Simulation summary

Crystal & Symmetry & Functional & Result \\
\hline
hexagonal SrIr$_2$Al$_9$ & P6/mmm, hexagonal & r2SCAN & absolute value of the nuclear quadrupole coupling constant of iridium 155 MHz; highest ν$_{NQR}$(Ir) 77.3 MHz \\
monoclinic AlIrCl$_6$ & C2, monoclinic & r²SCAN+rVV10 & absolute value of the nuclear quadrupole coupling constant of iridium 6.75 MHz; highest ν$_{NQR}$(Ir) 3.72 MHz \\
Sr3CaGa & P42/mnm & r2SCAN & absolute value of the nuclear quadrupole coupling constant of gallium 13.8 MHz; highest ν$_{NQR}$(Ga) 7.30 MHz \\
tetragonal Ti$_2$CoPt & P4/mmm, tetragonal & r2SCAN & absolute value of the nuclear quadrupole coupling constant of cobalt 1.70 MHz; highest ν$_{NQR}$(Co) 0.364 MHz; main component V$_{zz}$ of the EFG tensor at Pt -7.96 ×10²¹ V/m²; asymmetry parameter of the electric field gradient at Pt 0.00 \\
orthorhombic BaCa$_2$Au & Cmcm, orthorhombic & r2SCAN & absolute value of the nuclear quadrupole coupling constant of calcium 0.425 MHz; highest ν$_{NQR}$(Ca) 0.087 MHz; main component V$_{zz}$ of the EFG tensor at Au 12.9 ×10²¹ V/m²; asymmetry parameter of the electric field gradient at Au 0.60; absolute value of the nuclear quadrupole coupling constant of gold 170 MHz; highest ν$_{NQR}$(Au) 90.0 MHz \\
orthorhombic MgPd$_3$Au$_2$ & Cmmm, orthorhombic & r2SCAN & absolute value of the nuclear quadrupole coupling constant of gold 87.6 MHz; highest ν$_{NQR}$(Au) 44.7 MHz \\
orthorhombic Ca$_4$CuAuN$_2$ & Amm2, orthorhombic & r2SCAN & absolute value of the nuclear quadrupole coupling constant of gold 269 MHz; highest ν$_{NQR}$(Au) 139 MHz \\
monoclinic CoAuSe$_4$ & P2/m, monoclinic & r2SCAN & absolute value of the nuclear quadrupole coupling constant of gold 319 MHz; highest ν$_{NQR}$(Au) 162 MHz \\